compound & space group & functional & result \\
\hline
SbICl8 & P41 & r2SCAN+rVV10 & NN I–Cl separation 2.34 angstrom; NN Sb–Cl separation 2.35 angstrom \\
V$_2$Eu$_2$O$_7$ & C2/m & DFT-r2SCAN & V/N 16 Å^3/atom \\